{"compound": "monoclinic Li4Ga3H12(BH4)", "space_group": "Cm", "method": "derived from the RPA on formation and cohesion (on PBEsol's orbitals)", "formation energy per hydrogen atom in the random phase approximation [eV]": -0.24}